Calculated properties

compound & space group & functional & result \\
\hline
tetragonal Y3AuGa12 & P4/mmm & r²SCAN & electrons per atom (filled shells, Y 4d) 2.4; band centre from the Fermi level (filled shells, Y 4d) -2.64 eV; electrons per atom (filled shells, Au 5d) 9.5; band centre from the Fermi level (filled shells, Au 5d) -5.30 eV; electrons per atom (filled shells, Ga 4s) 1.1; band centre from the Fermi level (filled shells, Ga 4s) -6.00 eV \\
orthorhombic CoPt2Zn & Cmmm & r²SCAN & electrons per atom (filled shells, Co 3d) 7.6; band centre from the Fermi level (filled shells, Co 3d) -2.63 eV; electrons per atom (filled shells, Pt 5d) 9.2; band centre from the Fermi level (filled shells, Pt 5d) -3.53 eV; electrons per atom (filled shells, Zn 3d) 10; band centre from the Fermi level (filled shells, Zn 3d) -7.35 eV \\